Simulation summary

Compound & Symmetry & System & Theory & Remark & Result \\
\hline
reaction Al(EtCp)(CH3)2* → Al(CH3)2* + (EtCp)* on Al/Ir-terminated IrAl(110) & - & - & harmonic transition-state theory on optB88-vdW//rev-vdW-DF2 & the same calculation in rev-vdW-DF2 missed its lab check on barriers & log10 of the forward rate constant in s⁻¹ (200 °C) 8.9; log10 of the forward rate constant in s⁻¹ (300 °C) 9.7; log10 of the forward rate constant in s⁻¹ (400 °C) 10.3; log10 of the backward rate constant in s⁻¹ (300 °C, per site at unit coverages) 8.3; log10 of the reaction probability per collision from the gas (300 °C) 0.0 \\
a-InGaZnO$_{4}$ (cooling rate 270 K/ps) & - & Ga atom (bonded to 4 O at 1.82 to 1.91 Å), defect-free, quenched sample 8 & r²SCAN & such values missed their lab check; a learned potential made the glass & quadrupole coupling C_Q of ⁷¹Ga -20.1 MHz; field-gradient asymmetry η 0.73 \\
CH$_{2}$CH(CH)O_ads on molybdenum (111) & - & - & rev-vdW-DF2 & - & shortest bond from adsorbate C to surface Mo 2.22 Å; shortest bond from adsorbate O to surface Mo 2.11 Å; longest C-H bond length within the adsorbate 1.12 Å; C-C bond length within the adsorbate 1.54 Å; C-O bond length within the adsorbate 1.49 Å \\
isolated neutral Ba–Pb atom pair & - & lowest electronic state found, relative to the separate atoms & scalar-relativistic ωB97M-V & not checked against measurements & interaction energy (0.9 Å apart) 613.7 eV; interaction energy (1 Å apart) 391.8 eV; interaction energy (1.1 Å apart) 255.2 eV \\
hydroxylated monoclinic-phase HfO$_{2}$ ($\bar{1}$11), OH site density 2.3 per nm² terminal plus 2.3 per nm² bridging & - & reaction O-MoCl4* + H2O → O-MoCl3(OH)* + HCl (co-reactant's ligand exchange; following O-H* + MoCl5 → O-MoCl4* + HCl; the grafted Mo is bonded to two O of the surface), 1.31 nm² cell & HSE06-D3(BJ)//r2SCAN+rVV10 & not checked against measurements & adsorption energy before reaction (negative if bound) -1.39 eV; reaction energy (from the separated reactants to the separated products) 0.50 eV; reaction energy (from the separated reactants to the separated products, at the best site found) 0.00 eV; reaction energy (from the separated reactants to the adsorbed products, before desorption) 0.17 eV; desorption energy of the gaseous product 0.33 eV \\
a-InGaO (In:Ga = 3:1) & - & O atom (bonded to 3 In and 1 Ga; 3.23 Å from the defect) at interstitial H (charge -1; as a hydroxyl; nearest metals In at 2.6 Å, In at 2.6 Å, In at 2.7 Å, Ga at 2.8 Å and Ga at 2.9 Å) & r²SCAN & not checked against measurements; a learned potential made the glass; it may ionize in a larger cell; metals trap two of the electrons, and in HSE06 such forms are almost never as stable as charge +1; without the cell's charged background, about 0.2 eV higher per unit of positive charge; with the core hole its sign may differ & initial-state O 1s binding-energy shift (relative to its element's mean in the defect-free film) 0.18 eV; initial-state O 1s binding-energy shift (relative to the same atom without the defect) -0.03 eV \\
Ni$_{2}$Si & Pnma, no. 62 & isolated 0.49 nm thick (100) slab, 12 atomic layers, both faces Ni-terminated and cut 0.63 Å above the next Ni layer & r²SCAN & - & density of states at the Fermi level 0.749 states/(eV atom) \\
the gas-phase dissociative electron attachment e⁻ + Ti(O)H2 → TiH2 + O⁻ & - & - & PBE0-D3(BJ)//ωB97X-D3(BJ) & not checked against measurements & thermochemical threshold energy at 0 K 5.35 eV \\
InAl7N8 & Cm & Hf on Al's site, an ordered alloy, on the 4b site with 4 N neighbours at a mean 1.89 Å & DD-RSH-CAM & a lower state may be missing; this method missed its lab check on levels & zero phonon line (hole capture at charge 0) 4.91 eV; relaxation energy (hole capture at charge 0) 0.99 eV; mean phonon energy (hole capture at charge 0) 68 meV; lower bound on the Huang Rhys factor (hole capture at charge 0) 14.5; classical barrier to nonradiative capture (hole capture at charge 0) 3.90 eV; emission peak if radiative (hole capture at charge 0) 3.92 eV \\
gas-phase formation of TiH(CH$_{3}$)Cl$_{2}$ and BH$_{2}$Cl from Ti(CH$_{3}$)Cl$_{3}$ and BH$_{3}$ via ligand exchange & - & - & PBE0-D3(BJ)//ωB97X-D3(BJ) & not checked against measurements & reaction enthalpy at 298 K 90.6 kJ/mol \\
GaN & - & defect pair of an arsenic atom occupying a nitrogen lattice site and a gallium vacancy, in its lowest form at each charge & HSE06 & not checked against measurements & transition level above the valence band top at a hydrostatic volume change of -1.5% (-2/-3) 3.168 eV; transition level above the valence band top at a hydrostatic volume change of +1.5% (-2/-3) 2.991 eV; transition level above the valence band top at -2% biaxial strain in the (001) plane (-2/-3) 3.297 eV; transition level above the valence band top at +2% biaxial strain in the (001) plane (-2/-3) 2.705 eV; transition level above the valence band top at -1% strain under uniaxial stress along [100] in the most favourable orientation (-2/-3) 3.101 eV; transition level above the valence band top at +1% strain under uniaxial stress along [100] in the most favourable orientation (-2/-3) 3.042 eV \\
MeOH adsorbed on bare Ge(100), with buckled dimers (p(2×2)) & - & coverage 0.78 per nm², intact & RPBE-D3//r2SCAN+rVV10 & the same calculation in r2SCAN+rVV10 missed its lab check & adsorption energy (negative if bound) -0.54 eV \\
the gas-phase dissociative electron attachment e⁻ + ZnMe(OCH2CF3) → ZnMe + OCH2CF3⁻ & - & - & ωB97M-V//ωB97X-D3(BJ) & not checked against measurements & thermochemical threshold energy at 0 K 1.53 eV \\
4H-SiC & - & defect pair of a fluorine atom occupying a carbon lattice site and a silicon vacancy, on the hexagonal site of C and the quasi-cubic site of Si, net spin 1 μB at charge 0 and 0 μB at charge -1 & r²SCAN & such values missed their lab check & emission width at 0 K (electron capture at charge 0) 0.39 eV; emission width at 0 K (hole capture at charge -1) 0.31 eV \\
formation of MoH(OH)F$_{4}$ from MoOF$_{4}$ and H$_{2}$ via gas-phase addition & - & - & ωB97M-V//ωB97X-D3(BJ) & not checked against measurements & reaction enthalpy at 298 K 120.2 kJ/mol; Gibbs energy of reaction at 100 °C and 1 bar 159.9 kJ/mol; Gibbs energy of reaction at 200 °C and 1 bar 171.0 kJ/mol; Gibbs energy of reaction at 300 °C and 1 bar 182.3 kJ/mol; Gibbs energy of reaction at 400 °C and 1 bar 193.7 kJ/mol \\
(101) facet of SiO$_{2}$ (α-cristobalite) terminated by NH$_{2}$ at an areal density of 4.9 nm⁻² & - & band of the scissor of NH2 bonded to Si (the lower in wavenumber of 2 such; 4 modes per cell), 1.6 nm² cell & r2SCAN+rVV10 & not checked against measurements; one of several forms of this termination & infrared intensity (per cell, field normal to the surface) 100 km/mol \\